compound & case & theory & remark & E_a from the adsorbed reactant [eV] \\
\hline
reaction O2* → 2 O* on Ru(10-15) precovered with 1.2 dmbd per nm² & 1.69 nm² cell, dmbd: 2,3-dimethylbutadiene & optB88-vdW//rev-vdW-DF2 & the same calculation in rev-vdW-DF2 missed its lab check on clean surfaces' barriers; an adsorbed state may be short-lived; it may split as it lands & 0.00 \\